{"compound": "Janus SnSSe", "method": "r2SCAN+rVV10", "remark": "doubtful: it includes the strain energy of another functional's geometry", "formation energy [eV/atom]": -0.51}
{"compound": "hexagonal TiSiC2", "space_group": "P63mc", "system": "neutral H interstitial defect, 32-atom cell", "method": "DFT-PBE", "largest shift of a host atom [Å]": 0.839}
{"compound": "rhombohedral Li2TaNbO6(11-20) surface", "space_group": "R-3", "system": "10.4 Å film", "method": "DFT-PBE", "remark": "doubtful: the cells may differ in a second way, such as a distortion that only some of them made, so their differences needn't come from the stated change", "electron affinity [eV]": 3.59}
{"compound": "InSb", "system": "(100)-oriented slab, about 12 Å thick", "method": "DFT (LDA)", "density of states within about 0.2 eV of the Fermi level [states/eV per atom]": 0.366}
{"compound": "MoSSe", "space_group": "P63mc", "method": "CHGNet 0.3.0+D3(BJ) (machine-learned potential)", "volume [Å³/atom]": 18.4}
{"compound": "SnPb3S2Se2", "system": "two-dimensional structure", "method": "HSE06@PBE", "computed band gap [eV]": 1.86}
{"compound": "orthorhombic HfZrAs4(100) surface", "space_group": "Pmn21", "system": "7.3 Å film", "method": "DFT (LDA)", "remark": "doubtful", "density of states within about 0.2 eV of the Fermi level [states/eV per atom]": 0.248}
{"compound": "trigonal ScInAl2O6", "space_group": "P-3m1", "system": "neutral missing O atom (site 1 of 3), 30-atom cell, from the pure elements", "method": "SevenNet-0 (machine-learned potential)", "formation energy [eV]": 6.48}
{"compound": "trigonal BaHfS3(11-20) surface", "space_group": "P3m1", "system": "8.9 Å film", "method": "r2SCAN+rVV10", "ionization potential [eV]": 4.44}
{"compound": "ZB GaAs(110) surface", "system": "12.1 Å film", "method": "PBEsol+D3(BJ)", "ionization potential [eV]": 4.87, "measured": "ionisation energy 5.5 eV (zinc blende, single crystal, (110) face, cleaved in UHV)"}
{"compound": "Mn3GaN", "space_group": "Pm-3m", "method": "DFT-PBEsol", "volume [Å³/atom]": 10.4}
{"compound": "orthorhombic SiO2", "space_group": "Ima2", "system": "N substitutional on O (site 3 of 3), 6.25% N", "method": "PBE+D3(BJ)", "net spin moment of the cell [μB]": 1, "largest spin moment on one atom [μB]": 0.287}
{"compound": "ZrO2", "space_group": "P42/nmc", "system": "(100) surface, 7.2 Å film", "method": "DFT (r2SCAN)", "mean distance to the nearest neighbour [Å]": 2.020, "distance between the film's outermost nuclei [Å]": 5.678, "shortest distance between two atoms [Å]": 2.005}
{"compound": "rhombohedral MnGa4", "space_group": "R-3m", "system": "Mo substitutional on Mn, 1 in 6", "method": "DFT-PBE", "lattice constant a [Å]": 7.998, "lattice constant c [Å]": 4.895, "mean distance from the doped site to its 8 nearest neighbours [Å]": 2.516, "change in volume per atom [%]": 2.383}
{"compound": "BiSbSeTe2", "space_group": "P2/m", "system": "sheet, 1 layer", "method": "HSE03", "computed band gap [eV]": 1.01}
{"compound": "tetragonal LaYV2O8(100) surface", "space_group": "I-4m2", "system": "7.3 Å film", "method": "DFT-PBEsol", "electron affinity [eV]": 4.06}
{"compound": "monoclinic AgAl5", "space_group": "P2/m", "system": "B substitutional on Al (next to 1 Ag and 11 Al), 1 in 30", "method": "DFT (LDA)", "density of states within about 0.4 eV of the Fermi level [states/eV per atom]": 0.348}
{"compound": "rhombohedral CdPSe3", "space_group": "R-3", "system": "two-dimensional structure, 1 layer", "method": "DFT (LDA)", "electron affinity [eV]": 4.36}
{"compound": "rock-salt LiCl", "space_group": "Fm-3m", "system": "(001) surface, 12.9 Å film", "method": "hybrid DFT (HSE06)", "electron affinity [eV]": 1.01}
{"compound": "wolframite-type ScTaO4", "space_group": "P2/c", "system": "(001) surface, 7.7 Å film", "method": "DFT-PBEsol", "ionization potential [eV]": 6.52}
{"compound": "trigonal La2YLuO6(11-20) surface", "space_group": "P3m1", "system": "7.6 Å film", "method": "WC", "electron affinity [eV]": 0.77}
{"compound": "monoclinic Mn2Fe2Co(100) surface", "space_group": "C2/m", "system": "11.5 Å film", "method": "PET-OMat-S (machine-learned potential)", "surface energy [J/m2]": 2.70}
{"compound": "monoclinic Sn3GeSi2N8", "space_group": "C2", "system": "Al substitutional on Si, 1 in 4", "method": "DFT-PBE", "lattice constant a [Å]": 9.945, "lattice constant b [Å]": 7.181, "lattice constant c [Å]": 6.942, "mean distance from the doped site to its 4 nearest neighbours [Å]": 1.875, "change in volume per atom [%]": 1.790}
{"compound": "MgIn5", "system": "(10-10)-oriented slab, about 10 Å thick ({11-20} on the underlying hexagonal axes), with Ag for the outermost In", "method": "DFT-PBE", "work function [eV]": 3.93}